{"formula": "ZrBa2PoO6", "sg": "R-3", "xc": "DFT (r2SCAN)", "density [g cm⁻³]": 7.01, "energy above the lowest-energy combination of other phases [meV/atom]": 10, "cohesive energy [eV/atom]": 5.66}
{"formula": "Li4NCl", "sg": "R-3m", "xc": "DFT (r2SCAN)", "volume [Å³ per atom]": 12.5}
{"formula": "SnNaTeI", "sg": "Pmm2", "xc": "an independent-particle absorption spectrum (r2SCAN+rVV10, shifted to G0W0's gap)", "absorption coefficient at 1064 nm [per μm]": 6.15, "Δn(1064 nm)": 1.992, "index of refraction n for 1064 nm light": 4.99, "computed absorption onset offset E_onset − Eg [eV]": 0.02}
{"formula": "IrZr2", "sg": "I4/mcm", "xc": "DFT (r2SCAN)", "density [g cm⁻³]": 10.19, "energy above the lowest-energy combination of other phases [meV/atom]": 33, "cohesive energy [eV/atom]": 6.90, "DOS(EF) [per eV per atom]": 0.97}